{"compound": "Si vacancy with 2 added H atoms near the HfO₂/Si(001) interface", "system": "3.1 Å into the silicon from its upper (001) interface with HfO₂ (interface 1)", "method": "HISS", "remark": "one site in one model; not checked against measurements", "binding energy (positive if bound) relative to 2 free H atoms (charge -1 before and after) [eV]": 6.21, "binding energy (positive if bound) relative to 2 free H atoms (charge -2 before and after) [eV]": 5.82, "binding energy (positive if bound) relative to 2 free H atoms (Fermi level at the CBM of Si) [eV]": 6.15}
{"compound": "an As vacancy with added 2 H near the interface of Al2O3 on As-terminated GaAs(001)", "system": "0.7 Å into the GaAs from interface 1, the upper As-terminated (001) face of GaAs against Al2O3", "method": "DFT-HSE06", "remark": "one site in one model; includes a wider rearrangement of the stack; the defect moves or rebonds away from this site; not checked against measurements", "binding energy (positive if bound) relative to 2 free H atoms (charge -1 before and after) [eV]": 5.56, "binding energy (positive if bound) relative to 2 free H atoms (Fermi level at mid-gap of GaAs) [eV]": 5.56, "binding energy (positive if bound) relative to 2 free H atoms (Fermi level at the CBM of GaAs) [eV]": 5.56}